First-principles data

Ga2SeS (P-3m1), sheet, 3 layers by PBE+D3(BJ) => average nearest-neighbor distance 2.408 Å, thickness between the outermost atoms 20.38 Å, mean interlayer d-spacing 7.831 Å
In2NP (P3m1), (11-20)-oriented surface, 7.8 Å film by PBE+D3 => ionization energy 5.36 eV
AlOCl (Pmmn), sheet, 2 layers by optB86b-vdW => EA 2.00 eV
LiOH, neutral missing hydrogen atom in a sheet, 24-atom cell by HSE03 (remark: doubtful) => theoretical largest energy gap near the Fermi level 3.278 eV
ordered Ge0.5Si0.5O2 (I41md), indium at the germanium position, 1 in 6 by DFT (PBE) (remark: doubtful: it includes the strain energy of another functional's geometry) => substitutional energy 2.86 eV
K2NaCsCl4 (Amm2) by PET-MAD-S 1.6 (machine-learned potential) => heat of formation -2.07 eV atom⁻¹
shandite Sn2Rh3S2, phosphorus at the sulfur position, 1 in 8 by r2SCAN meta-GGA => unit-cell parameter a 5.673 Å, lattice constant c 13.38 Å, ⟨dNN⟩ (dopant site, 3-fold coordination) 2.271 Å, atomic volume change ΔΩ/Ω0 -0.248 %
thortveitite-type Sc2Si2O7, (110)-oriented surface, 15.2 Å film by DFT (PBEsol) => EA 3.10 eV
CaLi4N2 (I41/amd), magnesium at the lithium position (12-fold site), 12.5% Mg by DFT-LDA (remark: doubtful) => M_tot per cell 0.000 μ_B, maximum site-projected spin moment 0.000 μ_B
KI, (001) film, about 10 Å thick, with Cs for the outermost K by r2SCAN+D4 => ionization energy 4.97 eV
ordered PdGe0.5Si0.5 (Pmn21), (100)-oriented surface, 3.5 Å film by DFT (PBEsol) => E_vac − EF 4.77 eV
ZnPS3 (C2/m), sheet, 2 layers by HSE06 hybrid DFT => theoretical direct band gap 3.620 eV
Ag, (111) film, about 12 Å thick, with Au for the outermost Ag by PW91 => DOS near EF (about ±0.2 eV) 0.289 states/eV per atom
Mg2SiGeO6 (Cm) by DFT (PBEsol) => hole effective mass mh* harmonically averaged over directions 2.734 mₑ, Γ-point frequency of the computational cell's topmost phonon branch 989.6 cm-1, alloy formation enthalpy from the C2/m parent compounds MgGeO3 and MgSiO3 10.62 meV per atom
PdNi (Pmmn), (100) surface, 9.4 Å film by vdW-DF-cx => total magnetic moment per atom 0.52 μB/atom
FeSi-type RuSi (P213), neutral H interstitial, 32-atom cell by DFT (PBEsol) => maximum atomic displacement in the host lattice 0.101 Å